Computed values

fluorinated monoclinic ZrO2(-111), with 18.0 F per nm², etch step *ZrF5 + *O + HF(g) + HF(g) → *ZrF5-F + *O-H + HF(g) (HF splitting its H-F bond over ZrF5 and O, with a second HF as the proton's relay), cell area 1.33 nm² by r2SCAN+rVV10 (remark: other bonds change too; the saddle covers only a later part of the step; the surface is metastable, as it has a lower form) -> Zr-F distance at the transition state (a bond that the reaction forms) 1.93 Å, F-H distance at the transition state (a bond that the reaction forms) 0.93 Å, O-H distance at the transition state (a bond that the reaction forms) 1.23 Å, F-H distance at the transition state (a bond that the reaction breaks, shorter of two) 1.68 Å, F-H distance at the transition state (a bond that the reaction breaks, longer of two) 2.32 Å, TS imaginary frequency (lower bound) 970 1/cm